DFT results

With r2SCAN+SOC, we obtain for Sc2Cu2Hf2AsS7 in Pmc21 (long dopant–dopant distance) (remark: doubtful: the cell, or its vacuum, may be too small for this result) an interaction energy of the pair (negative for attraction) of -0.026 eV. Calculations on W2Ni5Pt in P-4m2 (long dopant–dopant distance) with r2SCAN meta-GGA yield an interaction energy of the pair (negative for attraction) of 0.027 eV. With DFT-LDA, we obtain for Mg2Ag2Ga2Se5I in P1 (small pair separation) (remark: doubtful: it includes the strain energy of another functional's geometry) an interaction energy of the pair (negative for attraction) of -0.322 eV. Calculations on In3Ga6As8Te in Cm (intermediate pair configuration) with CHGNet 0.3.0+D3(BJ) (machine-learned potential) yield an interaction energy of the pair (negative for attraction) of -0.005 eV. With MACE-MPA-0 (machine-learned potential), we obtain for Ag2In9Pb in Cm (small pair separation) an interaction energy of the pair (negative for attraction) of 0.021 eV. With HSE12, we obtain for YTa7Se4 in Imm2 (long dopant–dopant distance) (remark: doubtful: it includes the strain energy of another functional's geometry) an interaction energy of the pair (negative for attraction) of -3.190 eV. Calculations on ZrRu17 in C2/m (intermediate pair configuration) with TM (remark: doubtful: it includes the strain energy of another functional's geometry) yield an interaction energy of the pair (negative for attraction) of -0.163 eV. Calculations on YHf5In8 in Cmmm (small pair separation) with HSE06 hybrid DFT (remark: doubtful: it includes the strain energy of another functional's geometry) yield an interaction energy of the pair (negative for attraction) of -0.190 eV. With r2SCAN meta-GGA, we obtain for Mg2Al4Ti2SO11 in P1 (small pair separation) (remark: doubtful: the reference from which the result counts may be unsound) an interaction energy of the pair (negative for attraction) of -0.806 eV. With PET-OMat-S (machine-learned potential), we obtain for CdGa6N2P5 in C2 (long dopant–dopant distance) an interaction energy of the pair (negative for attraction) of -0.081 eV. Calculations on Sc8Se7N in I4/mmm (long dopant–dopant distance) with MACE-MPA-0 (machine-learned potential) (remark: doubtful: the cell's symmetry or starting geometry may have kept it from a lower structure) yield an interaction energy of the pair (negative for attraction) of 0.740 eV. Calculations on Y3Ag3Al7Ge in Cm (small pair separation) with N12 (remark: doubtful: it includes the strain energy of another functional's geometry) yield an interaction energy of the pair (negative for attraction) of 0.033 eV.